At the PBEsol level, V2OF4 (space group C2/c) (remark: doubtful) shows a CBM effective mass of 4.45 m0.
According to SevenNet-0 (machine-learned potential), substitutional gadolinium (Gd_W) in tungsten (W) (space group Im-3m, No. 229) (substituted fraction x = 1/32) has a ΔE_sub of 1.56 eV.
At the LDA level, arsenic at the silicon position (As_Si) in V3C2Si (space group P6_3/mmc, No. 194) (substituted fraction x = 1/8) (remark: doubtful: it includes the strain energy of another functional's geometry) shows a ΔE_sub of 0.47 eV.
At the PET-OMat-S (machine-learned potential) level, a perovskite SrIrO3(100) slab (thickness t = 8.4 Å) (remark: doubtful: the cells may differ in a second way, such as a distortion that only some of them made, so their differences needn't come from the stated change) shows a surface energy of 1.06 J/m^2.
At the PBEsol level, Ga substituting for Al (13-fold site) in TiFe2Al5 (space group I4/mmm) (1 in 20) (remark: doubtful: it relaxed to a cell whose proportions differ from the given one's by over 8%) shows an average DOS within approximately ±0.4 eV of the Fermi level of 0.843 states/eV per atom, a degree of spin polarisation around EF of -31.70 %, a net spin magnetic moment per cell of 6.089 μ_B and a maximum site-projected spin moment of 1.074 μ_B.
According to MS-B86bl, a (110) slab of scandium niobate (ScNbO4) (space group C2/m, No. 12) (thickness t = 11.1 Å) (remark: doubtful: it includes the strain energy of another functional's geometry) has a surface energy of 0.52 J/m^2.
At the N12 level, a RbMnSe2(100) slab (space group I-4m2, No. 119) (thickness t = 3.9 Å) shows a computed energy band gap of 0.00 eV.
According to PBEsol, a HfAu5(100) slab (space group C2/m, No. 12) (thickness t = 4.4 Å) has a surface energy of 1.21 J/m^2.
At the PBEsol level, tin at the silicon position (Sn_Si) (6-fold site) in ZrNi6Si4 (space group P-6m2, No. 187) (substituted fraction x = 1/12) shows a ΔE_sub of 1.75 eV.
At the PBEsol level, a neutral rhodium-site vacancy (V_Rh) (next to 6 Ga and 3 Mg) in MgRhGa (space group P31m, No. 157) (27-site supercell) shows an average DOS within approximately ±0.4 eV of the Fermi level of 0.404 states/eV per atom.
At the HSE06 level, aluminum at the lead position (Al_Pb) (site 4 of 4) in Pb7STe6 (space group P-1, No. 2) (substituted fraction x = 1/14) shows a ΔE_sub of 0.32 eV.
According to r2SCAN+SOC, a neutral Sn vacancy in AuInSn (space group P63mc) (24-atom cell) has an average DOS within approximately ±0.4 eV of the Fermi level of 0.405 states/eV per atom.
At the optPBE-vdW level, tantalum at the zirconium position (Ta_Zr) in Sc2ZrAl6 (space group P6/mmm, No. 191) (substituted fraction x = 1/6) shows a ΔE_sub of 1.36 eV.
According to PBEsol, neutral antisite palladium on the calcium sublattice (Pd_Ca) (14-fold site) in Ca3Pd2 (space group R-3, No. 148) (in the calcium-rich limit, using a cell of 30 atoms) has an E_form of 1.95 eV.
At the HISS level, a sheet of Pt4S3Se5 shows a computed maximum bandgap in the neighbourhood of the Fermi energy of 2.383 eV and a computed HOMO-LUMO energy gap ΔEHL of 2.383 eV.
According to LDA, an ordered Sn0.5Ge0.25Si0.25(10-10) slab (space group P-3m1, No. 164) (3.7-Å-thick slab passivated with hydrogen) has a computed lowest direct bandgap of 0.477 eV.